Computed values

1. HCl on the bare MgO(100) surface, coverage 0.71 per nm², reacted: split into Cl (on Mg) and H (on O), 1 Cl-H bond opened: r2SCAN+rVV10 net Bader charge on the adsorbate's original atoms -0.25 e, vacuum level shift on adsorption 0.89 eV
2. Cl2 on clean Ru(0001), coverage 0.99 per nm², reacted: split into 2 × Cl (on Ru), 1 Cl-Cl bond opened: r2SCAN+rVV10 net Bader charge on the adsorbate's original atoms -0.96 e, work function change on adsorption -0.11 eV
3. SiH2I2/Ge(100)-p(2×2), clean surface with buckled dimers, coverage 0.78 per nm², reacted: split into SiH2I (on Ge) and I (on Ge), 1 I-Si bond opened: r2SCAN+rVV10 net Bader charge on the adsorbate's original atoms -0.28 e, vacuum level shift on adsorption -0.10 eV
4. PH3 adsorbed on bare Ti(0001), coverage 0.84 per nm², reacted: split into P (on Ti) and 3 × H (on Ti), 3 P-H bonds opened: r2SCAN+rVV10 (remark: the slab's magnetism is unchecked; the slab's magnetism is probably much exaggerated; some Bader basins are ill defined) net Bader charge on the adsorbate's original atoms -3.57 e
5. InMe3 adsorbed on bare rutile SnO2(110), coverage 0.78 per nm², reacted: split into InC2H6 (on O) and CH3 (on O), 1 In-C bond opened: r2SCAN+rVV10 (remark: electrons probably enter the slab's conduction band, so it's sensitive to the cell and method) net Bader charge on the adsorbate's original atoms 1.31 e, vacuum level shift on adsorption -1.83 eV
6. octafluorocyclobutane adsorbed on bare cubic TaN(100), distorted, coverage 0.65 per nm², reacted: split into C4F6 (on Ta) and 2 × F (on Ta), 2 C-F bonds opened: r2SCAN+rVV10 (remark: the thin slab distorts; the surface is metastable, as it has a lower form) net Bader charge on the adsorbate's original atoms -1.46 e, work function change on adsorption 0.04 eV
7. GeH4 on clean Co(0001), coverage 1.19 per nm², reacted: split into GeH (on Co) and 3 × H (on Co), 3 Ge-H bonds opened: r2SCAN+rVV10 net Bader charge on the adsorbate's original atoms -0.92 e, work function change on adsorption -0.50 eV, magnitude of the adsorbate's Hirshfeld spin moment 0.21 μB
8. GaCl3 on clean Cu(111), coverage 1.14 per nm², reacted: split into GaCl (on Cu) and 2 × Cl (on Cu), 2 Ga-Cl bonds opened: r2SCAN+rVV10 net Bader charge on the adsorbate's original atoms -0.89 e, work function change on adsorption 0.46 eV
9. Br2/NiSi(010), clean surface, Pnma setting (b shortest), coverage 0.89 per nm², reacted: split into 2 × Br (on Si), 1 Br-Br bond opened: r2SCAN+rVV10 (remark: the thin slab distorts; the surface is metastable, as it has a lower form) net Bader charge on the adsorbate's original atoms -1.37 e, work function change on adsorption 0.27 eV
10. SiI4 on clean Rh(111), coverage 1.01 per nm², reacted: split into SiI (on Rh) and 3 × I (on Rh), 3 I-Si bonds opened: r2SCAN+rVV10 net Bader charge on the adsorbate's original atoms 0.68 e, work function change on adsorption -0.62 eV
11. ClF3 adsorbed on TiN(111), with a full layer of O in the places of the next N, and H on one O in three, coverage 1.08 per nm², reacted: split into Cl (on Ti), 2 × F (on Ti) and HF (with H from the surface, unbound), 3 Cl-F bonds opened: r2SCAN+rVV10 (remark: an idealized termination) net Bader charge on the adsorbate's original atoms -2.54 e, work function change on adsorption 2.44 eV
12. HCl precursor or reactant on an unpassivated monoclinic HfO2(-111) surface, coverage 0.76 per nm², reacted: split into Cl (on Hf) and H (on O), 1 Cl-H bond opened: r2SCAN+rVV10 net Bader charge on the adsorbate's original atoms -0.13 e, vacuum level shift on adsorption 0.08 eV
13. GeCl4 on clean Mo(110), coverage 0.89 per nm², reacted: split into Ge (on Mo) and 4 × Cl (on Mo), 4 Ge-Cl bonds opened: r2SCAN+rVV10 net Bader charge on the adsorbate's original atoms -2.85 e, work function change on adsorption -0.09 eV
14. TiCl4 adsorbate on a clean TiSi2(001) substrate (C54 phase), coverage 0.64 per nm², reacted: split into TiCl3 (on Si and Ti) and Cl (on Ti), 1 Ti-Cl bond opened: r2SCAN+rVV10 (remark: the thin slab distorts; the surface is metastable, as it has a lower form) net Bader charge on the adsorbate's original atoms -1.27 e, work function change on adsorption 0.51 eV
15. SiH4 on clean Pt(111), coverage 0.94 per nm², reacted: split into SiH (on Pt) and 3 × H (on Pt), 3 Si-H bonds opened: r2SCAN+rVV10 net Bader charge on the adsorbate's original atoms 1.46 e, work function change on adsorption -0.51 eV
16. ZnEt2 adsorbed on bare CoSi2(111), ending in a Si-Co-Si trilayer, coverage 0.91 per nm², reacted: split into ZnC2H5 (on Co and Si) and C2H5 (on Si), 1 Zn-C bond opened: r2SCAN+rVV10 net Bader charge on the adsorbate's original atoms -0.33 e, work function change on adsorption -0.37 eV
17. adsorbed (CH3)3Ga on a bare NiAl(110) surface, coverage 1.08 per nm², reacted: split into GaC2H6 (on Ni) and CH3 (on Al and Ni), 1 Ga-C bond opened: r2SCAN+rVV10 net Bader charge on the adsorbate's original atoms -0.63 e, work function change on adsorption -0.53 eV
18. atomic F adsorbed on diamond(100)-(2×1), with one H on each dimer atom, coverage 0.99 per nm², reacted: HF (with H from the surface, unbound): r2SCAN+rVV10 net Bader charge on the adsorbate's original atoms -0.74 e, vacuum level shift on adsorption 0.79 eV, magnitude of the adsorbate's Hirshfeld spin moment 0.08 μB
19. XeF2 on clean Ni(111), coverage 1.20 per nm², reacted: split into Xe (unbound) and 2 × F (on Ni), 2 Xe-F bonds opened: r2SCAN+rVV10 net Bader charge on the adsorbate's original atoms -1.34 e, work function change on adsorption -0.13 eV, magnitude of the adsorbate's Hirshfeld spin moment 0.14 μB
20. adsorbed F2 on the clean p(2×2)-reconstructed Si0.5Ge0.5(100) surface with buckled dimers, coverage 0.82 per nm², reacted: split into 2 × F (on Si), 1 F-F bond opened: r2SCAN+rVV10 (remark: one random arrangement of the alloy) net Bader charge on the adsorbate's original atoms -1.77 e, vacuum level shift on adsorption 0.35 eV
21. InCl3 on clean W(110), coverage 0.88 per nm², reacted: split into In (on W) and 3 × Cl (on W), 3 In-Cl bonds opened: r2SCAN+rVV10 net Bader charge on the adsorbate's original atoms -1.80 e, work function change on adsorption -0.52 eV
22. HF adsorption on AlN(10-10) bearing Al–NH2 and N–H terminations, one per top atom, coverage 1.08 per nm², reacted: split into F (unbound) and H (on N), 1 F-H bond opened: r2SCAN+rVV10 net Bader charge on the adsorbate's original atoms -0.27 e, vacuum level shift on adsorption 0.40 eV
23. SiH3(NMe2) adsorbed on bare Pd(111), coverage 0.95 per nm², reacted: split into SiC2H7N (on Pd) and 2 × H (on Pd), 2 Si-H bonds opened: r2SCAN+rVV10 net Bader charge on the adsorbate's original atoms 0.91 e, work function change on adsorption -1.04 eV
24. SiH2 adsorbed on bare Ir(111), coverage 0.98 per nm², reacted: split into SiH (on Ir) and H (on Ir), 1 Si-H bond opened: r2SCAN+rVV10 net Bader charge on the adsorbate's original atoms 1.38 e, work function change on adsorption -0.42 eV